1. HP-Bi2O3 in P31c, +1.6% biaxial strain in the (0001) plane: r²SCAN static k value 36.8 [expt.: unstrained Bi2O3 (P21/c): static permittivity 18.2 (298 K, at 2 MHz)]
2. Sc<sub>2</sub>InN in C2/m, no. 12: GGA-PBEsol atomic volume 16.7 Å^3/atom
3. Be5STe4 in R3m: MACE-MPA-0 (machine-learned potential) (remark: without LO-TO splitting) highest Γ-point phonon frequency 548 cm⁻¹
4. BaO<sub>4</sub> in P2/m, no. 10, on the lattice of CaO4: r²SCAN+D3(BJ) density of states within about 0.2 eV of the Fermi energy 0.845 states/eV per atom